- InGa$_{4}$Al$_{2}$N$_{7}$ in R3m: MACE-MPA-0 (machine-learned potential) enthalpy of formation -0.7 eV per atom
- TaTiNbW$_{4}$Cr in R$\bar{3}$m, R$\bar{3}$m configuration, 100% heteroatomic pairs: HSE (remark: doubtful: it includes the strain energy of another functional's geometry) enthalpy of formation 0.2 eV per atom
- Co$_{2}$NiPt$_{2}$ in R3m: r²SCAN enthalpy of formation 0.0 eV per atom
- FeRuCo$_{16}$ in C2/m: r2SCAN+rVV10 (remark: doubtful: it includes the strain energy of another functional's geometry) enthalpy of formation 0.0 eV per atom
- InBiSb$_{2}$O$_{8}$ in I$\bar{4}$: GAM enthalpy of formation -1.2 eV per atom
- As$_{4}$SSe$_{5}$ in C2/m: GGA-PBEsol enthalpy of formation -0.1 eV per atom
- NiCu$_{6}$Ge in P$\bar{6}$m2: r²SCAN enthalpy of formation 0.0 eV per atom
- CoIn4Cu5 in P3m1: DFT-LDA (remark: doubtful: it includes the strain energy of another functional's geometry) enthalpy of formation 0.4 eV per atom
- Mn6In2N in P4/mmm: r²SCAN enthalpy of formation -0.2 eV per atom
- Ni2Mn in P-3m1: TM (remark: not the ground state; doubtful) enthalpy of formation 0.0 eV per atom
- Ag5SbS4 in C2/m: SOGGA enthalpy of formation 0.0 eV per atom
- NiCu$_{7}$ in I4/mmm: HSE enthalpy of formation 0.0 eV per atom
- MnCdZn$_{2}$ in I4/mmm: HSE (remark: doubtful: it includes the strain energy of another functional's geometry) enthalpy of formation 0.1 eV per atom
- Pb$_{4}$Sn$_{3}$S$_{7}$ in R3m: GGA-PBEsol enthalpy of formation -0.5 eV per atom
- RbBrF$_{2}$ in R$\bar{3}$m: HSE enthalpy of formation -1.8 eV per atom
- Zn$_{2}$HgS$_{2}$Te in Imm2: DFT-LDA (remark: doubtful: it includes the strain energy of another functional's geometry) enthalpy of formation -0.5 eV per atom
- Tl2Ag2SeS in Ima2: GGA-PBEsol enthalpy of formation -0.2 eV per atom
- LiNbIrGa in F-43m: vdW-DF-C09 enthalpy of formation -0.6 eV per atom
- Zn$_{2}$Sc$_{3}$AlO$_{8}$ in R$\bar{3}$m: r²SCAN enthalpy of formation -3.1 eV per atom
- CaCuF$_{6}$ in R$\bar{3}$: vdW-DF-C09 (remark: doubtful: it includes the strain energy of another functional's geometry) enthalpy of formation -2.3 eV per atom
- MnBSn in P2$_{1}$/m: r2SCAN+rVV10 (remark: doubtful: it includes the strain energy of another functional's geometry) enthalpy of formation 0.4 eV per atom
- CdZnSeTe in R3m: GGA-PBEsol enthalpy of formation -0.4 eV per atom
- PbCd$_{3}$S$_{4}$ in Cm: r²SCAN enthalpy of formation -0.7 eV per atom
- WMoRuCo$_{5}$ in P1: PET-OMat-S (machine-learned potential) enthalpy of formation -0.1 eV per atom